IrB (space group Cmcm, #63)
functional: r2SCAN+rVV10
density of states N(E) averaged over approximately EF ± 0.4 eV: 0.123 states/eV per atom

Cs2K2ZnSb2 (space group R-3m, #166)
functional: LDA
hole effective mass (harmonic mean over directions): 1.285 m_e
VRH shear modulus G: 7.27 GPa
Young's modulus (Voigt–Reuss–Hill average): 18.89 GPa
elastic stiffness constant C11: 27.28 GPa
elastic stiffness constant C12: 11.78 GPa
elastic stiffness constant C13: 6.21 GPa

HfTi3MoIr3 (space group C2/c)
functional: r2SCAN
mean Ti–neighbor distance (14 nearest neighbors): 2.904 Å
mean Hf–neighbor distance (14 nearest neighbors): 2.921 Å

Mg2AuZn3 (space group R-3m, #166), Cd-for-Mg substitution, sublattice concentration 1/8
functional: r2SCAN+SOC
remark: doubtful: it includes the strain energy of another functional's geometry
substitution energy E_sub: 0.51 eV

Ba2CaFeO6 (space group Fm-3m)
functional: HSE06
density of states N(E) averaged over approximately EF ± 0.2 eV: 0.313 states/eV per atom
spin polarisation of the electronic states near the Fermi level: -100 %
largest atomic spin magnetic moment: 2.618 Bohr magnetons

MnMoP2 (space group P63/mmc, #194), neutral P vacancy, supercell size: 32 atoms
functional: PBEsol+DMFT
highest long-lived on-site d-electron moment in the paramagnetic (PM) phase: 2.113 Bohr magnetons
max. d-shell μ_inst: 2.623 Bohr magnetons

CaZnSi (space group P63/mmc, #194), Ni-for-Zn substitution, sublattice concentration 1/8
functional: BEEF-vdW
density of states N(E) averaged over approximately EF ± 0.4 eV: 0.354 states/eV per atom

GaNbO4 (space group I41md, #109), (110)-oriented surface, 7.0 Å thick film
functional: r2SCAN
surface energy: 1.00 J/m^2